We ran DFT-PBE on a (11-20)-oriented surface of trigonal InGaAlP3 (space group P3m1) (8.0 Å film) and found that its EA is 4.0 eV.

We ran DFT-r2SCAN on the (010) surface of Al4As3Sb (space group Cm) (8.2 Å film) and found that its valence band maximum below the vacuum level is 5.5 eV.

When a (11-20)-oriented surface of trigonal CdZnO2 (space group P3m1) (6.8 Å film) is calculated with DFT-PBEsol, the surface energy σ is 0.8 J m⁻².

We ran PBE+D3 on InGa2Al2AsP4 (space group Cm) (remark: doubtful: it includes the strain energy of another functional's geometry) and found that its enthalpy of mixing ΔH_mix from the Cm end members InGa2Al2As5 and InGa2Al2P5 is 3.636 meV per atom.

When a neutral silicon-on-platinum antisite defect (site 1 of 2) in orthorhombic LaYPt4Si4 (space group Cmmm) (30-atom cell) is calculated with DFT-PBEsol, the density of states within about 0.4 eV of the Fermi energy is 0.379 states/eV per atom.

We ran r2SCAN+D3(BJ) on a (001)-oriented surface of tetragonal Mg2Ag (space group I4/mmm) (10.1 Å film) and found that its WF is 3.4 eV.

When triclinic OsRu3GeSn3 (space group P1) is calculated with SCAN (remark: doubtful: it includes the strain energy of another functional's geometry), the enthalpy of mixing ΔH_mix from the R3 end members Ru4GeSn3 and Os4GeSn3 is -6.519 meV per atom.

When a (11-20)-oriented surface of rhombohedral CoNiSi4 (space group R-3m) (3.8 Å film) is calculated with DFT-PBE, the avg. NN distance rNN is 2.299 Å, the slab thickness between the outermost nuclei is 2.104 Å and the minimum atomic pair distance r_min is 2.285 Å.

When tetragonal HfTiZr2O8 (space group P-42m) is calculated with DFT-PBEsol, the mass per unit volume is 6.974 g/cm^3, the avg. NN distance rNN is 1.984 Å, the lattice constant a is 5.043 Å, the lattice parameter c is 5.025 Å, the mean interatomic distance between hafnium and its 4 nearest neighbouring atoms is 2.069 Å and the mean interatomic distance between titanium and its 4 nearest neighbouring atoms is 1.855 Å.

We ran DFT-r2SCAN on tetragonal LiSc (space group P4/nmm) (remark: doubtful: it includes the strain energy of another functional's geometry) and found that its formation energy is 0.1 eV per atom.

When a (100)-oriented surface of monoclinic AgIn (space group C2/m) (14.3 Å film) is calculated with DFT-r2SCAN (remark: doubtful: the cells may differ in a second way, such as a distortion that only some of them made, so their differences needn't come from the stated change), the WF is 4.2 eV.

When orthorhombic Si7P (space group Amm2) (middle pair) is calculated with GFN1-xTB (tight binding), the defect–defect interaction energy (negative if attractive) is 0.226 eV.